Computed values

chd adsorbed on Ru(0001) precovered with 11.8 H per nm², 1.02 nm² cell, chd: 1,3-cyclohexadiene by RPBE//rev-vdW-DF2 (remark: the same calculation in rev-vdW-DF2 missed its lab check on clean surfaces) => energy of adsorption (negative = exothermic) 0.07 eV, E_ads − E_ads(clean surface), positive if weaker 0.79 eV
fifth transition state in the aqueous cleavage of the Si-N bond of Si(SiH3)2(NH2)-NHSiH3 (a cluster model of silicon-rich nitride) by OH⁻, 3 further explicit waters, etchant at 1 mol/L, associative path; at this point: 2 Si-N bonds break and H transfer by B3LYP-D4/C-PCM => Si–N distance to the leaving group 2.421 angstrom, magnitude of the unstable-mode frequency 103 cm-1
β-Ga₂O₃, Pt_Ga, charge 0, spin 1/2, on the Ga site with 6 O at a mean 2.00 Å, about C1 symmetry, nucleus: O with 2 Ga at 1.81 to 1.89 Å and 1 Pt at 2.23 Å, 2.23 Å from the atom with the most spin by HSE06 hybrid DFT => net p-electron spin within the atom's projector augmented-wave sphere 0.134 electrons
the product complex of the gas-phase ligand exchange ScBr3 + TiCl4 → ScBr2Cl + TiBrCl3, singlet by ωB97X-D3(BJ) => d(Ti–Br) for the bond formed by the reaction 2.28 angstrom, bond order (Mayer) of the Ti–Br bond formed on going from reactants to products 1.33
Re in P6₃/mmc, free-standing (10-11) nanofilm (thickness 1.05 nm), conduction along [11-2-3] at 300 K, 10 layers of atoms, each face ending in Re and cut 0.35 Å above the layer beneath by RPBE on rescaled r2SCAN geometries (remark: not checked against measurements) => ballistic conductance normalised to width 8.79 G₀/nm, specific ballistic conductance G_b/A 0.641 ×10¹⁵ S/m², specific ballistic conductance (G/A) divided by its bulk value 0.465, σ/σ_bulk in the constant relaxation time approximation with τ = τ_bulk 0.202
Si-I, (Se_Si + Se_Si) complex, charge +1, spin 1/2, about D3d symmetry, nucleus: Si with 4 Si at 2.35 to 2.36 Å, 4.41 Å from the atom with the most spin, mean of 6 alike by HSE06 hybrid DFT (remark: probably depends on the cell's size; sensitive to the k-mesh; the isotropic part lacks core polarization) => smallest-magnitude principal value of the ²⁹Si hyperfine tensor -8.03 MHz, ²⁹Si principal hyperfine coupling constant (intermediate in magnitude) -8.15 MHz, ²⁹Si HF tensor principal value A_ii (largest in magnitude) -8.26 MHz
monoclinic HfO₂ in P2₁/c, (F_O + Mg_Hf) complex, charge 0, spin 1/2, on the O site with 3 Hf at a mean 2.08 Å, about C1 symmetry, nucleus: Hf with 7 O at 2.03 to 2.22 Å, 2.17 Å from the atom with the most spin by HSE06 hybrid DFT (remark: this charge is never the stable one) => Voronoi atomic spin population ρ -0.011 electrons, N_s↑ − N_s↓ in the atom's PAW sphere -0.001 electrons, net p-electron spin within the atom's projector augmented-wave sphere -0.001 electrons, integrated d spin density inside the atomic PAW sphere -0.012 electrons
Na-substituted polar orthorhombic Hf₀.₅Zr₀.₅O₂ with Na on 6.25% of cation sites and 4.69% of the O sites vacant to compensate it, zero stress, one Hf₁₅Zr₁₅Na₂O₆₁ special quasirandom structure (SQS) by HSE06 hybrid DFT (remark: not checked against measurements) => lattice constant a 5.233 angstrom, b-axis length 5.057 angstrom, c-axis length 5.109 angstrom